Calculated properties

| formula | symmetry | case | method | γ_surf [J m-2] |
|---|---|---|---|---|
| (100)-oriented MgAgCu2 surface | I4/mmm, No. 139 | 9.6 Å film | r2SCAN+SOC | 1.20 |